| formula | case | theory | remark | segregation energy relative to the equivalent site in bulk NiAl (negative if bound), most stable site [eV] |
|---|---|---|---|---|
| substitutional W on the Al site at the Σ7(321)[-111] symmetric tilt grain boundary in CsCl-type NiAl | solute concentration per unit boundary area: 1.09 nm⁻² | r2SCAN | not checked against measurements | -0.44 |